DFT results

Ga₃NP₂ in I4̄m2, -1% [001] uniaxial strain by PBEsol on HSE06 bands + SOC -> isotropic average of the electron mobility at T = 300 K 1780 cm²/(V s), electron mobility parallel to the applied stress at 300 K 2129 cm²/(V s), mean electron mobility transverse to the applied stress at 300 K 1606 cm²/(V s), μ_h (300 K, directional average) 201.9 cm²/(V s), hole mobility parallel to the applied stress at 300 K 146.6 cm²/(V s), average μ_h normal to the stress axis at 300 K 229.5 cm²/(V s)
tetragonal S₂Si in I4̄2d, -3% [001] uniaxial strain by PBEsol on HSE06 bands + SOC -> isotropic average of the electron mobility at T = 300 K 121.0 cm²/(V s), electron mobility parallel to the applied stress at 300 K 152.1 cm²/(V s), mean electron mobility transverse to the applied stress at 300 K 105.5 cm²/(V s), μ_h (300 K, directional average) 24.18 cm²/(V s), hole mobility parallel to the applied stress at 300 K 25.37 cm²/(V s), average μ_h normal to the stress axis at 300 K 23.59 cm²/(V s)
RbSTl in P3m1 by PBEsol on HSE06 bands + SOC -> isotropic average of the electron mobility at T = 300 K 85.22 cm²/(V s), in-plane (basal) electron mobility at 300 K 85.09 cm²/(V s), c-axis electron mobility at 300 K 85.50 cm²/(V s)
AsAuBaCa in F4̄3m by PBEsol on HSE06 bands + SOC (remark: doubtful: differences from other cells or methods may come from unequal k-meshes, smearings or other settings) -> isotropic average of the electron mobility at T = 300 K 355.9 cm²/(V s), μ_h (300 K, directional average) 120.2 cm²/(V s)
AlN₂Sc in Pmc2₁ by PBEsol on HSE06 bands + SOC -> isotropic average of the electron mobility at T = 300 K 75.89 cm²/(V s), μ_h (300 K, directional average) 106.7 cm²/(V s)
MgSe₂Zn in R3̄m by PBEsol on HSE06 bands + SOC -> isotropic average of the electron mobility at T = 300 K 153.8 cm²/(V s), in-plane (basal) electron mobility at 300 K 152.8 cm²/(V s), c-axis electron mobility at 300 K 155.8 cm²/(V s), μ_n (∥ strain plane, avg., 300 K) 154.3 cm²/(V s), electron mobility μ_e normal to the strain plane at 300 K 152.8 cm²/(V s), μ_h (300 K, directional average) 10.50 cm²/(V s)
Li₃NaSe₂ in P4̄m2 by PBEsol on HSE06 bands + SOC -> isotropic average of the electron mobility at T = 300 K 94.65 cm²/(V s), in-plane (basal) electron mobility at 300 K 94.21 cm²/(V s), c-axis electron mobility at 300 K 95.52 cm²/(V s)
Al₂InN₄Sc in P2/m by PBEsol on HSE06 bands + SOC -> isotropic average of the electron mobility at T = 300 K 136.8 cm²/(V s), μ_h (300 K, directional average) 87.43 cm²/(V s)
In₂N₄ScY in Pmm2, -2% [001] uniaxial strain by PBEsol on HSE06 bands + SOC -> isotropic average of the electron mobility at T = 300 K 488.1 cm²/(V s), electron mobility parallel to the applied stress at 300 K 647.2 cm²/(V s), mean electron mobility transverse to the applied stress at 300 K 408.6 cm²/(V s)
AsGaHRb in P3m1 by PBEsol on HSE06 bands + SOC -> isotropic average of the electron mobility at T = 300 K 818.7 cm²/(V s), in-plane (basal) electron mobility at 300 K 1110 cm²/(V s), c-axis electron mobility at 300 K 235.3 cm²/(V s), μ_h (300 K, directional average) 88.60 cm²/(V s), basal-plane hole mobility at 300 K 132.3 cm²/(V s), μ_h,c (300 K) 1.292 cm²/(V s)
CaInP in P3m1 by PBEsol on HSE06 bands + SOC -> isotropic average of the electron mobility at T = 300 K 160.8 cm²/(V s), in-plane (basal) electron mobility at 300 K 157.9 cm²/(V s), c-axis electron mobility at 300 K 166.5 cm²/(V s), μ_h (300 K, directional average) 159.0 cm²/(V s), basal-plane hole mobility at 300 K 66.32 cm²/(V s), μ_h,c (300 K) 344.4 cm²/(V s)
cooperite (PtS), under +1.5% shear between [110] and [001] by PBEsol on HSE06 bands + SOC -> isotropic average of the electron mobility at T = 300 K 388.1 cm²/(V s)
Al₂BGaP₄ in Pmm2, under 4.5 GPa by PBEsol on HSE06 bands + SOC (remark: doubtful) -> isotropic average of the electron mobility at T = 300 K 439.8 cm²/(V s)
CdZnS2 in P-4m2, -0.8% uniaxial strain along [001] by PBEsol on HSE06 bands + SOC -> isotropic average of the electron mobility at T = 300 K 408.8 cm²/(V s), electron mobility parallel to the applied stress at 300 K 410.1 cm²/(V s), mean electron mobility transverse to the applied stress at 300 K 408.1 cm²/(V s), μ_h (300 K, directional average) 41.32 cm²/(V s), hole mobility parallel to the applied stress at 300 K 38.73 cm²/(V s), average μ_h normal to the stress axis at 300 K 42.62 cm²/(V s)
AlN₃Sc₂ in P3̄m1, -1% (0001) biaxial strain by PBEsol on HSE06 bands + SOC -> isotropic average of the electron mobility at T = 300 K 706.6 cm²/(V s), μ_n (∥ strain plane, avg., 300 K) 721.4 cm²/(V s), electron mobility μ_e normal to the strain plane at 300 K 677.0 cm²/(V s), μ_h (300 K, directional average) 442.3 cm²/(V s), average μ_h in the strain plane at 300 K 290.9 cm²/(V s), μ_h,⊥ (⊥ to strained plane, T = 300 K) 745.0 cm²/(V s)
HfS₄Ti in P3̄m1, +1.2% (0001) biaxial strain by PBEsol on HSE06 bands + SOC -> isotropic average of the electron mobility at T = 300 K 12.44 cm²/(V s), μ_n (∥ strain plane, avg., 300 K) 17.05 cm²/(V s), electron mobility μ_e normal to the strain plane at 300 K 3.229 cm²/(V s), μ_h (300 K, directional average) 33.13 cm²/(V s), μ_h,⊥ (⊥ to strained plane, T = 300 K) 71.17 cm²/(V s)